First-principles data

Calculations on NiRu2TiSi4 [#6] with PBEsol yield an avg. NN distance at the Ti site (11 neighbors) of 2.703 Å.